## AuSn (R-3m, No. 166)
WC results
remark: doubtful: it includes the strain energy of another functional's geometry
structural energy difference relative to the P63/mmc form: 54.74 meV per atom

## MgCN2 (Pnma, No. 62)
DFT (LDA) results
remark: doubtful: it includes the strain energy of another functional's geometry
structural energy difference relative to the P63/mmc form: 25.86 meV per atom

## SrPtAs (I41md)
WC results
remark: doubtful: it includes the strain energy of another functional's geometry
structural energy difference relative to the P63/mmc form: -16.10 meV per atom

## NbAuAl (P-6m2)
HISS results
remark: doubtful: it includes the strain energy of another functional's geometry
structural energy difference relative to the P63/mmc form: 38.80 meV per atom